Simulation summary

Formula; Space group; Theory; Result
Pd8SbTe2; C2/m; r2SCAN meta-GGA; "hyperbolic window width 0.00 eV; ⟨ε2^inter⟩ (800–2500 nm) 30"
Sr5Si4; C2/m; r2SCAN meta-GGA; average volume per atom 29.5 Å³/atom
Rb2K3LiI6; C2/m; r2SCAN+rVV10; calculated energy band gap 4.37 eV
PdRh2S4; Fd-3m; r2SCAN meta-GGA; "unscreened plasma frequency 2.68 eV; vF,rms 2.69 ×10⁵ m/s; bulk resistivity × electron mean free path 21.1 ×10⁻¹⁶ Ω m²"
FrZnF4; I4/mcm; r2SCAN meta-GGA; "hole eff. mass (ab plane) 3.2 m0; mh* (∥ c) 2.4 m0"
CaMg14FeO16; P4/mmm; r2SCAN+U shifted to the HSE06 gap; "direct absorption edge (α = 1 μm⁻¹) 4.97 eV; calculated offset of the absorption onset above the band gap 1.29 eV; direct absorption edge (α = 10 μm⁻¹) 5.59 eV; α_dir(589 nm) 0.00 per μm; photovoltaic efficiency limit of a 0.5 μm film from direct optical transitions 0.0 %"
Na2Si3O7; P21/c; r2SCAN meta-GGA; "C11 130 GPa; C12 25.6 GPa; C13 42.7 GPa; C22 90.0 GPa; C23 35.1 GPa; C33 91.0 GPa"
C22H12Cl2N2O; P-1; r2SCAN+SOC; "SOC-induced valence-band spin splitting 0.00 meV; valence-band spin-splitting strength αv 0.00 eV Å; conduction-band spin splitting 0.00 meV; coefficient α of the linear-in-k spin splitting in the conduction band 0.00 eV Å"
TiNb2Si2; P4/mbm; r2SCAN meta-GGA; average volume per atom 15.5 Å³/atom
Ba2SrAl2Sn2; Immm; r2SCAN meta-GGA; "Vzz(Ba) 1.75 ×10²¹ V/m²; asymmetry parameter η of the Ba EFG tensor 0.46; absolute value of eQV_zz/h at the barium nucleus 9.98 MHz; highest nuclear quadrupole resonance frequency of barium 5.16 MHz; Vzz(Sr) -1.39 ×10²¹ V/m²; asymmetry parameter η of the Sr EFG tensor 0.91"
EuMgAg5; I-4m2; r2SCAN meta-GGA; "ρ × λ (worst axis) 16.6 ×10⁻¹⁶ Ω m²; spin polarisation of the current -24 %"
ZrTiGe2Sb2; P4mm; r2SCAN meta-GGA; ΔHf -0.54 eV/atom
BaV3O8; P-1; r2SCAN+U; "C24 18.6 GPa; C25 4.0 GPa; C26 -5.4 GPa; C34 -4.7 GPa; C35 -2.0 GPa; C36 -1.3 GPa"
LaY3Co8; R3m; r2SCAN meta-GGA; "average Bader volume of La 19.8 Å3; average Bader volume of Y 14.5 Å3; average Bader volume of Co 15.7 Å3"
V2SiO5; Fddd; r2SCAN+U shifted to the HSE06 gap; "long-wavelength limit of the optical refractive index n∞ 1.94; optical permittivity ε_opt 3.77; RI at 589 nm 1.99; double refraction at long wavelengths 0.106; optical anisotropy Δn (589 nm) 0.111; Abbe number (νd) 24"
LuSc2Pd4Si4; Immm; r2SCAN meta-GGA; "unscreened plasma frequency 3.11 eV; vF,rms 3.59 ×10⁵ m/s; bulk resistivity × electron mean free path 20.8 ×10⁻¹⁶ Ω m²; min. plasma freq. 2.37 eV; max. plasma freq. 3.69 eV; ρλ along the most favorable axis 16.3 ×10⁻¹⁶ Ω m²"
Ca2Ru2Ga2C; C2/m; r2SCAN meta-GGA; "absorptive part of the interband relative permittivity at 0.5 eV 39; absorptive part of the interband relative permittivity at 0.75 eV 30; absorptive part of the interband relative permittivity at 1 eV 22; absorptive part of the interband relative permittivity at 1.25 eV 23; absorptive part of the interband relative permittivity at 1.5 eV 21; absorptive part of the interband relative permittivity at 2 eV 15"
C10H16N2O8Pd; P1; r2SCAN+rVV10; ΔHf -0.58 eV/atom
GeSi2As3; C2/m; r2SCAN+rVV10; "in-plane electron mass 0.31 m0; conduction-band density-of-states effective mass 0.66 m0; conduction-band effective DOS at 300 K 1.3e+19 cm^-3; energy separation between the two lowest conduction bands 0.11 eV; hole effective mass 0.63 m0; in-plane effective mass of holes 0.90 m0"
Mg4PtAu3; P4/mmm; r2SCAN meta-GGA; "unscreened plasma frequency 7.51 eV; vF,rms 11.5 ×10⁵ m/s; bulk resistivity × electron mean free path 10.5 ×10⁻¹⁶ Ω m²; min. plasma freq. 6.59 eV; max. plasma freq. 7.93 eV; ρλ along the most favorable axis 9.50 ×10⁻¹⁶ Ω m²"
Y6FeGe2; P-62m; r2SCAN meta-GGA; "net magnetization 0.049 T; spin polarization ratio at the Fermi level 49 %"
MgCdTe2; P-4m2; r2SCAN+SOC; "SOC-induced split-off energy of the valence band 0.82 eV; SOC-induced valence-band spin splitting 0.00 meV; conduction-band spin splitting 0.00 meV; coefficient α of the linear-in-k spin splitting in the conduction band 0.07 eV Å"
Rb3Ce2NdSe6; C2/m; r2SCAN+rVV10 shifted to the HSE06 gap; "refractive index along c* at a wavelength of 589 nm 2.05; refractive index along the a axis at 589 nm 2.16; refractive index nb at 589 nm 2.16"
BaCeAuSe3; Cmcm; HSE06 hybrid DFT; calculated energy band gap 2.14 eV